Simulation summary

| crystal | symmetry | method | remark | mixing energy relative to MgHg2S3 and MgHg2Se3 in the Imm2 structure [meV per atom] |
|---|---|---|---|---|
| Hg4Mg2S3Se3 | P1 | rSCAN | doubtful: it includes the strain energy of another functional's geometry | -3.286 |